{"formula": "H interstitial in amorphous InGaZnO4 (cooling rate 3 K/ps)", "case": "Fermi level at the conduction band minimum, against ½H2", "xc": "HISS", "remark": "a learned potential made the glass; not checked against measurements; some of its traps are shallow in r2SCAN, and may ionise in a larger cell", "formation energy standard deviation among defect sites, charge -1 [eV]": 0.32}